orthorhombic Br5 Cl7 Sn6 (Amm2, No. 38) / r2SCAN+rVV10 / band centre from the valence band top (filled shells, Cl 3p) -3.07 eV
monoclinic Ge1 K3 Se3 (C2/m, No. 12) / r2SCAN+rVV10 / band centre from the valence band top (filled shells, Se 4p) -1.36 eV
orthorhombic Cl1 Ga1 Te1 (Pnnm, No. 58) / r2SCAN+rVV10 / band centre from the valence band top (filled shells, Te 5p) -1.99 eV / electrons per atom (filled shells, Cl 3p) 5.4 / band centre from the valence band top (filled shells, Cl 3p) -2.42 eV
tetragonal thallium osmium bromide Tl₂OsBr₆ (I4/mmm, No. 139) / r2SCAN+rVV10 / band centre from the valence band top (filled shells, Br 4p) -2.94 eV
monoclinic thallium gold tin sulfide TlAuSnS₃ (P2₁/m, No. 11) / r2SCAN+rVV10 / band centre from the valence band top (filled shells, Sn 5s) -8.15 eV / electrons per atom (filled shells, Sn 5p) 2.0 / electrons per atom (filled shells, S 3p) 4.6 / band centre from the valence band top (filled shells, S 3p) -2.66 eV
MgBeSn2As4 (I-4) / r2SCAN+rVV10 / band centre from the valence band top (filled shells, As 4p) -2.51 eV
Cs4SrGe3Se9 (R3) / r2SCAN+rVV10 / band centre from the valence band top (filled shells, Se 4p) -1.42 eV
CsTlNiI4 (P21/m) / r2SCAN+U+rVV10 / band centre from the valence band top (filled shells, Ni 3d) -3.88 eV / electrons per atom (filled shells, I 5p) 5.5 / band centre from the valence band top (filled shells, I 5p) -1.35 eV